Simulation summary

1. Al₂SiTe [C2/m]: HSE computed band gap Eg 0.7 eV
2. RbCu₂I₃ [Cmcm]: r2SCAN+rVV10 computed band gap Eg 2.6 eV
3. MnRhGe [Pnma]: r²SCAN computed band gap Eg 0.0 eV
4. BaErAuTe3 [Cmcm]: HSE (remark: 4f levels left out) computed band gap Eg 1.1 eV
5. CZSiS (Cu₂ZnSiS₄) [Pmn2₁]: an optimally tuned hybrid with spin-orbit coupling computed band gap Eg 3.0 eV [observed: band gap 2.94 eV (orthorhombic, wurtzite-derived)]
6. W₂O₃(PO₄)₂ [Pnma]: HSE computed band gap Eg 4.0 eV
7. dolomite-type MgSn(BO₃)₂: r2SCAN+U computed band gap Eg 4.7 eV
8. DyZnAsO [P4/nmm]: HSE (remark: 4f levels left out) computed band gap Eg 1.8 eV